Computed values

Compound & Symmetry & Case & Theory & Remark & Result \\
\hline
gallium arsenide & - & Mo at an interstitial site, lowest formation energy configuration for each q & DFT-HSE06 & - & lowest principal value of the elastic dipole tensor for q = +1, EF = E_VBM (positive = expansive) 3.2 eV; elastic dipole P_mid (intermediate eigenvalue, positive for outward expansion of the crystal), charge +1, EF = VBM 3.2 eV; maximum eigenvalue of the elastic dipole tensor Pij for q = +1 and EF = E_VBM (positive = expansive) 5.0 eV \\
hydrolysis of the Ge–Si bond in the SiGe cluster model GeF3-SiH3 by H2O in aqueous solution & - & pure water, 3 explicit water molecules added, via the associative pathway & ωB97M-V/SMD//B3LYP-D4 & this method missed its lab check & ΔG_TS1 vs. isolated reactants (Ge–O bond making plus 2 H transfers, T = 25 °C) 54.3 kJ mol⁻¹; relative Gibbs energy of the intermediate adduct (25 °C, separated reactants taken as zero) 14.8 kJ mol⁻¹; free energy of the second transition state (Ge–Si bond breaking and hydrogen transfer) with respect to the isolated reactants at 25 °C 189.7 kJ mol⁻¹; G(product complex) − G(separated reactants) at 25 °C -3.6 kJ mol⁻¹ \\
gold & Fm-3m & unsupported (111) film with a thickness of 1.19 nm, made, 5 layers of atoms, upper face decorated with ordered chlorine adatoms at an areal density of 6.8 nm⁻² & RPBE on rescaled r2SCAN geometries & this method missed its lab check on elements' work functions & work function Φ averaged over both faces 5.56 eV \\
monoclinic HfO2(001) after amination, with bridge-bonded NH2 at 3.8 nm⁻² and bridge-bonded OH at 3.8 nm⁻² & - & surface Hf atom (bonded to 6 O; 1.7 Å below the adsorbate-free surface's top heavy atom) beside reacted O3 (split into HO2 (with H from the slab, on Hf) and H2NO (with NH2 from the slab, with no bond to the surface)), adsorbed at a surface density of 0.95 × 10¹⁴ per cm² & HSE06 ΔSCF on r2SCAN+rVV10 geometries & its lab check passed, but had no case like this; the surface is metastable, as it has a lower form; its calibration, in a metal, may not carry over; other products may be lower; less sure for a transition metal in a compound & Hf 4f7/2 core-level binding energy (CLBE, from the surface's pre-adsorption vacuum level, aligned to one measured peak) 20.83 eV \\
Ga-Zn-O in the amorphous phase (Ga:Zn at. ratio 1:2) & - & O atom (bonded to 1 Ga and 3 Zn at 1.87 to 2.18 Å) (the higher in coupling of 2 such), non-defective cell, melt-quench realization 4 & HSE06 on r2SCAN geometries & such values missed their lab check; a learned potential made the glass & ¹⁷O quadrupole coupling constant (C_Q) 2.31 MHz \\
substrate-free ZrO2 film with a thickness of 6 cation layers, cut parallel to the (001) plane of the polar Pca21 crystal & - & polar axis along c, 1×2 supercell (53 Å²) with 2 OH⁻ adsorbed on the positive surface and 2 H⁺ on the negative surface, 1 Ba substituting for Zr and 1 oxygen vacancy, dopants in the outermost cation layer of the positive polar surface & r2SCAN+rVV10 & this method missed its lab check; includes a lasting rearrangement of the host & barium segregation energy from the film interior, negative if favorable -2.207 eV per Ba \\
reaction 13 Al(CH3CH(CH2)CH3)3(g) + 3 [CuI]3(g) → Cu9Al4(s) + 9 Al(CH3CH(CH2)CH3)2I(g) + 21 CH3C(CH2)CH3(g) + 21/2 H2(g) & - & - & optB88-vdW//rev-vdW-DF2 & this method missed its lab check, putting depositions too far uphill & reaction energy (electronic) 3.92 eV; ΔrG at 200 °C, pi = 1 bar for every gas -16.23 eV; ΔrG at 300 °C, pi = 1 bar for every gas -19.81 eV; ΔrG at 400 °C, pi = 1 bar for every gas -23.42 eV \\
ordered Hf0.5Zr0.5O2 & Pc & Si-La pair (Si_Hf–La_Zr), polar orthorhombic phase, Hf and Zr in alternate (001) planes, charge -1, atom: O with 1 Si at 1.65 Å, 1 Zr at 2.19 Å and 1 La at 2.40 Å, 1.7 Å from the defect & DFT-r2SCAN & - & QTAIM atomic charge of O in the ground state -1.51 e; change in O Bader charge relative to the perfect crystal -0.19 e \\
clean rutile TiO2 (110) surface & - & ordered monolayer of the phosphonic acid C12H11O3P (R-PO(OH)2 → RPO3H* + H*, R = biphenyl-4-yl, H* on a surface anion), surface density 3.49 molecules per nm², 2 in each cell & optB88-vdW on rev-vdW-DF2 geometries & this kind of calculation missed its lab check; sensitive to the slab's thickness; such changes were mostly too negative; protons moved, so the layer isn't quite the equation's product & WF shift vs. uncoated substrate (flat-band vacuum-level step) -1.79 eV \\
the reaction Co(CO)3(NO)* → Co(CO)3* + NO* on Al/Co-terminated CoAl(110) precovered with 17.6 Co per nm² & - & 0.91 nm² cell & harmonic transition-state theory on RPBE//rev-vdW-DF2 & may include the slab's own magnetism; no saddle was found on the path; may be too fast, as any rise to the separated fragments isn't counted & log10 of the reactive sticking probability at 300 °C -1.4 \\
the gas-phase reaction Cu(dmae) → Cu + dmae & - & dmae: 2-dimethylaminoethoxo & CCSD(T)//PBE0-D3(BJ) & not checked against measurements; the program warned about an electronic state & DH_298 (bond dissociation enthalpy) 341.6 kJ mol⁻¹ \\
layered hexagonal phase of GaN containing lithium at 16.7% and niobium at 16.7% of the cation sites, constrained to stay flat & - & zero external stress, random alloy modelled by one Ga32Li8Nb8N48 SQS & DFT-r2SCAN & not checked against measurements; a structure has almost no gap, so the k-mesh may be too coarse & relative energy with respect to the wurtzite phase 174.7 meV per formula unit \\
rhombohedral bismuth selenide & - & Ar at an interstitial site & DD-RSH-CAM & the carriers may be the host's own; a charge may not be stable; a lower state may be missing; the guest may have taken a host atom's site; a further charge may be stable; this method missed its lab check & max. stable charge state q 2 e \\
amorphous In-Zn oxide (In:Zn = 5:1) & - & O atom (neighbours In at 2.11 Å (which has 5 O), In at 2.12 Å (5 O), In at 2.23 Å (6 O), In at 2.27 Å (6 O); 3.8 Å from the defect) at an O vacancy (charge +2; the missing O was bonded to 3 In; nearest metals In at 1.9 Å, In at 2.1 Å, In at 3.0 Å, In at 3.6 Å and In at 3.7 Å), 1 eV broadening, energy scale calibrated to ZnO's measured peak & r2SCAN with half a core hole & such values missed their lab check; a learned potential made the glass; includes a lasting rearrangement of the glass & E_onset (O K-edge, σ = 0.25 Mb) 531.32 eV; centre of gravity of the oxygen K-edge X-ray absorption spectrum over 528–548 eV 538.52 eV; photon energy of the 1st of 3 absorption maxima at the oxygen K edge 533.0 eV; absorption peak position E_peak at the O K edge (peak 2 of 3) 538.6 eV; O K-edge absorption peak energy (3rd of 3 peaks) 542.6 eV \\
hydroxylated (0001) surface of α-Al2O3 with a bridging OH density of 15.3 nm⁻² & - & C atom (in a molecule with no bond to the surface; bonded to 2 H and 2 C; one of 2 alike) of intact adsorbed Ru(EtCp)2, adsorbed at a surface density of 0.73 × 10¹⁴ per cm² & PBEsol ΔSCF on r2SCAN+rVV10 geometries & not checked against measurements & core-level C 1s binding-energy shift (relative to C bonded to 2 H and 2 C in gaseous Ru(EtCp)2) -0.77 eV \\
magnesium oxide & - & Os atom occupying a Mg lattice site, charge +3, spin 3/2, about Oh symmetry, nucleus: O with 1 Os at 1.96 Å and 5 Mg at 2.17 to 2.33 Å, 1.96 Å from the atom with the most spin, mean of 6 alike & r2SCAN on HSE06 geometries & in a test radical the isotropic part was over 25% off the all-electron value & ¹⁷O A_iso -6.75 MHz; anisotropic part b of the ¹⁷O hyperfine interaction (A∥ = a_iso + 2b) 3.95 MHz \\
clean, 2×1-reconstructed (001) face of silicon & - & band of the symmetric Si-Cl stretch of Cl bonded to Si (mixed with the Ge-Si stretch of Si bonded to three Cl and Ge; the higher in wavenumber of 2 such; one mode per cell) at the reacting site after the step SiHCl3(g) → SiCl3* + H* (at the two atoms of one dimer (bare Si and bare Ge)), cell covering 2.4 square nanometres & r2SCAN+rVV10 & not checked against measurements; the product may have lower forms & integrated IR absorption intensity per cell, polarised along the surface normal 28 km/mol \\
a shorted capacitor of polar (Pca21) ZrO2 (001) between Ti-ended TiN(111) electrodes & - & 8 cation planes thick, rock-salt TiN strained to fit the film, abrupt single-domain model, polarization counted from cubic fluorite, polarized from bottom to top, with one O moved from the film's outermost layer into the electrode at the bottom interface, one per 80 Å², neutral cell, planes counted from the interface that the polarization points away from & r2SCAN+rVV10 & not checked against measurements; an electrode reconstructed; the defect may be spread over several sites & layer-averaged cation Bader charge (cation layer 1) 2.19 e; layer-averaged cation Bader charge (cation layer 2) 2.62 e; layer-averaged cation Bader charge (cation layer 3) 2.68 e; layer-averaged cation Bader charge (cation layer 4) 2.68 e; layer-averaged cation Bader charge (cation layer 5) 2.68 e; layer-averaged cation Bader charge (cation layer 6) 2.67 e \\
the eighth transition state in the aqueous oxidation of the Ge-Si bond of Ge(OH)3-SiH3 (a cluster model of SiGe) by peracetic acid with HF & - & 3 further explicit waters, etchant at 1 mol/L, its parts already together, multistep oxidation; at this point: H transfer & B3LYP-D4/C-PCM & the vibrations don't confirm a saddle & length of the Ge–Si bond to the leaving group 4.475 Å \\
gas-phase dissociation V(NtBu)F3 → VF3 + NtBu & - & - & PBE0-D3(BJ)//ωB97X-D3(BJ) & not checked against measurements & BDE(0 K) 3.51 eV \\
beta-gallium oxide & C2/m & Ti-Si pair (Ti_Ga–Si_Ga), charge +1, at a 4-fold site of Ga and a 6-fold site of Ga, Cs symmetry, local vibrational mode: the 3rd highest of 4 & HSE06 at r2SCAN's lattice & its lab check passed, but had no case like this & harmonic wavenumber 869 cm⁻¹ \\
amorphous InGaZnO_x (In/Ga/Zn molar ratio 1/4/1) & - & O atom (bonded to 2 In and 2 Ga at 1.87 to 2.50 Å), non-defective cell, melt-quench realization 8 & HSE06 on r2SCAN geometries & such values missed their lab check; a learned potential made the glass & ¹⁷O quadrupole coupling constant (C_Q) 4.14 MHz \\
Sc_Ti defect 4.0 Å beneath the Al-terminated (110) surface of Al3Ti & - & - & rev-vdW-DF2 & this method missed its lab check on pure metals & energy to replace one titanium atom with scandium using the elemental solids as reservoirs 0.14 eV \\
Si3H8 on diazabutadiene-precovered (0.7 iPr-dad nm⁻²) Si-terminated CoSi2(111) & - & 1.49 nm² cell, iPr-dad: 1,4-diisopropyl-1,4-diazabutadiene & rev-vdW-DF2 & - & net QTAIM charge on the adsorbate -0.09 e; work function shift upon adsorption 0.17 eV; largest harmonic frequency of the adsorbed species 2144 cm⁻¹ \\